Simulation summary

Q: What does RPBE on rescaled r2SCAN geometries give for an excess fluorine atom in a-WN (in one cell, at the most stable site, with nearby atoms W 2.05, W 2.10, N 2.38 Å away, without zero-point energy) (remark: not checked against measurements; a cell of the glass isn't fully settled; a learned potential made the glass)?
A: The energy of solution per solute atom at the most favorable site with respect to gas-phase F$_2$ is -2.15 eV.

Task: estimate the r2SCAN result for Ga on B's site in BN (F-43m) (neutral).
Answer: off-centre shift of gallium relative to the lattice site 0.00 Å

Task: estimate the B3LYP-D4/C-PCM with 12 explicit outer waters result for [MoO$_3$F$_2$(H$_2$O)]2- in aqueous media (octahedral coordination, spin singlet).
Answer: average bond distance r(Mo–F) 2.103 Å, average molybdenum–oxo bond length 1.749 Å, Mo–water bond distance (avg.) 2.336 Å, number of solute–H···OH₂ hydrogen bonds to the outer waters 2 and no. of H-bonds accepted from outer H₂O 9

Q: What does RPBE on r2SCAN geometries give for a molybdenum atom occupying a niobium lattice site (Mo$_{\mathrm{Nb}}$) in hexagonal NbN (P$\bar{6}$m2) (remark: not checked against measurements)?
A: The dissolution energy of Mo with elemental bulk Mo and Nb as reference states is 1.23 eV.

Q: What does PBEsol on r2SCAN geometries give for a ruthenium atom occupying a scandium lattice site (Ru$_{\mathrm{Sc}}$) in cubic Al$_3$Sc (Pm$\bar{3}$m) (remark: not checked against measurements)?
A: The dissolution energy of Ru with elemental bulk Ru and Sc as reference states is 1.68 eV.

Task: estimate the r2SCAN result for an In atom (bonded to 5 O and 1 H; to 5 O without the defect; 1.92 Å from the defect) at interstitial H (charge -1; as H on metal; nearest metals In at 1.9 Å, In at 1.9 Å, In at 3.0 Å, In at 3.1 Å and In at 3.4 Å) in amorphous In-Zn mixed oxide with a molar In-to-Zn ratio of 2:1 (remark: such values missed their lab check, which had only other elements; a learned potential made the glass; the structure isn't a minimum in HSE06; usually not the lowest form at this charge).
Answer: ¹¹⁵In quadrupolar coupling constant C_Q 257 MHz and quadrupolar asymmetry 0.54

Q: What does scalar-relativistic LDA give for an isolated pair of neutral Rb and Sn atoms (lowest electronic state found, relative to the separate atoms) (remark: not checked against measurements)?
A: The interaction energy ΔE$_{int}$ at 0.7 Å is 930.5 eV, the interaction energy ΔE$_{int}$ at 0.8 Å is 564.2 eV, the interaction energy ΔE$_{int}$ at 0.9 Å is 348.2 eV, the interaction energy ΔE$_{int}$ at 1 Å is 222.9 eV, the interaction energy ΔE$_{int}$ at 1.1 Å is 147.7 eV and the interaction energy ΔE$_{int}$ at 1.2 Å is 100.3 eV.

Task: estimate the optB88-vdW//r2SCAN+rVV10 result for the reaction tBuCOOH → O2CtBu* + H* (by O-H scission; tBuCOOH = pivalic acid) on pristine Ru(0001) (lateral cell area: 1.01 nm²) (remark: r2SCAN+rVV10 missed its lab check on barriers).
Answer: activation barrier from the adsorbed state 0.42 eV and saddle-point energy relative to the isolated reactants -0.70 eV

Q: What does r2SCAN ΔSCF on r2SCAN+rVV10 geometries give for a C atom (in a molecule with no bond to the surface; bonded to 3 H and C) of intact adsorbed RuCpEt(CO)2 on amorphous SiO$_2$ with 4.1 OH groups/nm² (coverage 0.69 × 10¹⁴ cm⁻²) (remark: not checked against measurements; one small patch, and a learned potential made the glass; the surface is metastable, as it has a lower form)?
A: The core-level C 1s binding-energy shift (relative to C bonded to 3 H and C in gaseous RuCpEt(CO)2) is -0.40 eV, the initial-state part of the C 1s shift (relative to C bonded to 3 H and C in gaseous RuCpEt(CO)2) is 0.20 eV and the final-state (screening) part of the C 1s shift (relative to C bonded to 3 H and C in gaseous RuCpEt(CO)2) is -0.60 eV.

Q: What does PBEsol + a Boltzmann size-effect model give for 211 MAX phase Ta$_2$AlC (single-crystalline, specularity parameter p = 0, average over crystal orientations) (remark: not checked against measurements; its bulk resistivity comes from a calculation that missed its lab check)?
A: The ρ$_{film}$ (5 nm, 295 K) is 44.3 μΩ cm, the ρ$_{film}$ (10 nm, 295 K) is 33.4 μΩ cm, the ρ$_{film}$ (20 nm, 295 K) is 27.6 μΩ cm and the ρ$_{film}$ (50 nm, 295 K) is 24.1 μΩ cm.

Task: estimate the harmonic transition-state theory on r2SCAN+rVV10//rev-vdW-DF2 result for SiF$_3$N(CH$_3$)$_2$(ads) → SiF$_2$N(CH$_3$)$_2$(ads) + F(ads) on Si-terminated PtSi(011) (axes b < a < c) (remark: the same calculation in rev-vdW-DF2 missed its lab check on barriers).
Answer: log10 of the forward rate coefficient in s⁻¹ at 200 °C 7.6, log10 of the forward rate coefficient in s⁻¹ at 300 °C 8.4, log10 of the forward rate coefficient in s⁻¹ at 400 °C 9.0, log10 of the backward rate constant in site⁻¹ s⁻¹ at 300 °C and unit coverages -2.3 and log₁₀ of the surface reaction probability per collision from the gas phase at 300 °C -1.0

Task: estimate the r2SCAN result for a Ga atom (bonded to 4 O at 1.79 to 1.92 Å) in amorphous Ga-Zn mixed oxide with a molar Ga-to-Zn ratio of 1:1 (non-defective cell, melt-quench realization 1) (remark: such values missed their lab check; a learned potential made the glass).
Answer: ⁷¹Ga C_Q 23.5 MHz and quadrupolar asymmetry 0.27

Task: estimate the CCSD(T)//ωB97X-D3(BJ) result for the electron-attachment-induced fragmentation of vapor-phase H$_2$SO$_4$ into HOSO$_3$⁻ and neutral H (parent molecule: sulfuric acid) (remark: not checked against measurements).
Answer: 0 K thermochemical threshold energy -0.12 eV

Task: estimate the r2SCAN on r2SCAN+rVV10 geometries result for the reaction Si-N + H2O → Si-OH + H-N of one molecule with one Si-N bond in a-SiCN:H (39 at.% H, Si$_{36}$N$_{22}$C$_{28}$H$_{54}$) (for cleavage of one 1.79 Å bond chosen for its low final-state energy, with attack on Si bound to 4 N and the leaving N bridging 3 Si at 112° and 127° to the cleaved bond) (remark: the same calculation in r2SCAN+rVV10 missed its lab check on reaction energies; the glass is a bond-switching model).
Answer: E(product) − E(empty glass) − E(free molecule) -1.59 eV

Q: What does B2GP-PLYP-D3(BJ)//ωB97X-D3(BJ) give for the gas-phase dissociative ionization e⁻ + Y(iPr-fmd)2 → Y(iPr-fmd)⁺ + iPr-fmd + 2 e⁻ (iPr-fmd: N,N'-diisopropylformamidinato) (remark: not checked against measurements)?
A: The 0 K thermochemical threshold energy is 9.81 eV.

Task: estimate the r2SCAN+rVV10//rev-vdW-DF2 result for WOF$_4$(a) → WF$_4$(a) + O(a) on the Si-terminated (112) face of the tetragonal polymorph of WSi$_2$ (remark: this method puts whole depositions too far uphill; the surface itself rearranges).
Answer: reaction energy relative to isolated adsorbed species, without coadsorbate interactions -0.85 eV